Crystal  Case  Theory  Remark  Number of conduction-band electrons per donor  Theoretical E_g (undoped host) [eV]
InGaZnO4 (R3m) containing 1.4×10²¹ cm⁻³ of H_O defects (2.78% of O sites)  crystal with Ga and Zn in separate layers, periodic array of neutral dopants, site beside 1 Ga and 3 Zn, at the undoped r2SCAN lattice, site symmetry m, no spin-orbit coupling  HSE06 on r2SCAN geometries  not checked against measurements  1  2.995